AM05 predicts that zinc blende BP (shear strain of +4.5% between the [110] and [001] directions) has a lowest ω_opt(Γ) (< 0 if imaginary) of 806.3 cm-1.
DFT (r2SCAN) gives scheelite-type ScVO4 (under biaxial strain of -0.75% in the (001) plane) an a of 4.815 Å, a unit-cell edge length c of 10.70 Å, a crystallographic density Dx of 4.283 g/cm3, an average nearest-neighbour interatomic distance of 1.798 Å, a minimum first-shell distance around V of 1.724 Å and a longest V bond length in the first coordination shell of 1.724 Å. In experiments on unstrained ScVO4 (I41/amd), the density is 3600 kg/m³.
PBEsol+DMFT gives FeGa2Si (space group P63/mmc) (under biaxial strain of -3.6% in the (0001) plane) a maximum dynamically screened moment of a d shell in the paramagnetic state of 0.151 μB, a highest instantaneous on-site magnetic moment of the d electrons of 1.614 μB and an effective mass enhancement of 1.175.
WC predicts that BaCaS2 (space group R-3m) (remark: without LO-TO splitting) has a highest optical phonon frequency at Γ of 244 cm-1.
BEEF-vdW predicts that CrFeCoSi (space group F-43m) has an average DOS within approximately ±0.2 eV of the Fermi level of 0.728 states/eV per atom, an average Fermi velocity of 1.449 10⁵ m/s, a spin polarization ratio near the Fermi energy of 99.84 % and a largest single-site spin moment (m_max) of 1.652 μB.
MACE-MPA-0 (machine-learned potential) predicts that TiRhNi2 (space group I4/mmm) has a lowest ω_opt(Γ) (< 0 if imaginary) of 132.9 cm-1.
DFT (r2SCAN) predicts that Al4P2AsSb (space group Pmm2) (at p = 0.5 GPa) has an a of 4.018 Å, a cell parameter along the b axis of 8.046 Å, a unit-cell edge length c of 5.678 Å, a crystallographic density Dx of 3.316 g/cm3, an average nearest-neighbour interatomic distance of 2.431 Å and a minimum first-shell distance around As of 2.432 Å.
DFT (PBEsol) predicts that Ti2Re (space group P-3m1) has a cell volume per atom of 15.2 Å^3/atom.
r2SCAN+D3(BJ) gives BaVAsO6 (space group P312) an electron effective mass m* of 1.11 mₑ.
r2SCAN+D3(BJ) gives InSbSSe2 (space group P3m1) (shear strain of +1.5% between the [11-20] and [1-100] directions) an average nearest-neighbour interatomic distance of 2.708 Å, a minimum first-shell distance around In of 2.645 Å and a longest In bond length in the first coordination shell of 2.882 Å.
HSEsol+SOC predicts that Mg2Cd2HgTe5 (space group R3m) (-3.6% equibiaxial strain in (0001), other strain components zero) has a computed minimum direct band gap of 1.201 eV, an E_strain of 28.84 meV atom⁻¹ and a ⟨σ∥⟩ (tension positive) of -4.118 GPa.
hybrid DFT (HSE06) gives VIr2Zn (space group P4/mmm) an average DOS within approximately ±0.2 eV of the Fermi level of 0.519 states/eV per atom and an average Fermi velocity of 5.974 10⁵ m/s.
DFT (PBEsol) gives HgSnSTe (space group C2/m) a formation energy of -0.20 eV atom⁻¹.
rVV10 gives In2BiSbS2 (space group Cm) (uniaxially strained by -1% along [010]) a cell volume per atom of 30.4 Å^3/atom.
SevenNet-0 (machine-learned potential) gives Sn2PbSi5 (space group P-42m) (constrained to the Sn2GeSi5 lattice) (remark: without LO-TO splitting) a highest optical phonon frequency at Γ of 457 cm-1.
DFT (r2SCAN) gives Zr3SnO8 (space group P-43m) a lowest ω_opt(Γ) (< 0 if imaginary) of 116.3 cm-1.
hybrid DFT (HSE06) predicts that Au2C (space group P63/mmc) has an average DOS within approximately ±0.2 eV of the Fermi level of 0.372 states/eV per atom.
hybrid DFT (HSE06) gives Li2MgZnAs2 (space group P-4m2) a computed minimum direct band gap of 1.811 eV, an orientationally averaged effective hole mass (harmonic average) of 0.232 mₑ, a Voigt–Reuss–Hill shear modulus of 41.97 GPa, an E_VRH of 100.1 GPa, an elastic modulus C11 of 112.0 GPa and an elastic modulus C12 of 22.47 GPa.
DFT (r2SCAN) gives Ba2HfZrO6 (space group Fm-3m) (at 20 GPa) a computed band gap of 4.14 eV.
DFT (r2SCAN) predicts that GaCuOS (space group R-3m) has an average DOS within approximately ±0.2 eV of the Fermi level of 0.132 states/eV per atom.
r2SCAN+SOC predicts that ScHfSnN (space group P-3m1) has a formation energy of -1.26 eV atom⁻¹.
OFR2 gives PtSnS (space group Pca21) a cell volume per atom of 19.2 Å^3/atom.
HISS gives Ga5P4Sb (space group R3m) a cell volume per atom of 21.5 Å^3/atom.
HLE17 gives AlInSbBi (space group Pmm2) a computed band gap of 0.00 eV.
r2SCAN+rVV10 gives Ni2Si3 (space group P63/mmc) a cell volume per atom of 12.8 Å^3/atom.
HSE06+D3(BJ) gives HfSn3S4Se4 (space group P3m1) an electron effective mass m* of 0.41 mₑ.
PET-OMat-S (machine-learned potential) predicts that Ca2PtNiGe2 (space group P-4m2) has a cell volume per atom of 20.5 Å^3/atom.
vdW-DF-cx predicts that montroydite (HgO) (shear strain of +2.25% between the [100] and [001] directions) (remark: doubtful: it relaxed to a cell whose proportions differ from the given one's by over 8%) has an E_strain of 0.553 meV atom⁻¹ and a shear stress σs of 0.537 GPa.
SCAN+rVV10 predicts that KLiZrF6 (space group P312) has a cell volume per atom of 15.4 Å^3/atom.
HSEsol+SOC gives CdMg3O4 (space group P-4m2) a computed minimum direct band gap of 3.201 eV.
PET-OMat-S (machine-learned potential) gives PtSi4C4Sn (space group P3m1) a cell volume per atom of 13.0 Å^3/atom.
DFT (PBEsol) predicts that Nb2VB4 (space group Immm) has a lowest ω_opt(Γ) (< 0 if imaginary) of 204.8 cm-1.